Simulation summary

amorphous In-Ga-Zn-O (In:Ga:Zn = 2:1:1), O atom (bonded to 1 In, 1 Ga and 1 Zn; 2.65 Å from the defect) at interstitial H (charge -1; as H on metal; nearest metals Zn at 1.6 Å, Ga at 1.8 Å, In at 3.0 Å, In at 3.2 Å and Zn at 3.3 Å) by DFT-r2SCAN (remark: not checked against measurements; a learned potential made the glass; usually not the lowest form at this charge; without the cell's charged background, about 0.2 eV higher per unit of positive charge; with the core hole its sign may differ) -> initial-state O 1s binding-energy shift (relative to its element's mean in the defect-free film) 0.12 eV, initial-state O 1s binding-energy shift (relative to the same atom without the defect) -0.17 eV
reaction Ti(CH3CH(CH3)O)2* → Ti(CH3CH(CH3)O)(CH3C(CH3)O)* + H* on Al-terminated Al3Ti(110) by harmonic transition-state theory on RPBE//rev-vdW-DF2 (remark: the barrier may be too low, as DFT didn't follow the whole path) -> log10 of the forward rate constant in s⁻¹ (200 °C) 2.1, log10 of the forward rate constant in s⁻¹ (300 °C) 3.8, log10 of the forward rate constant in s⁻¹ (400 °C) 5.1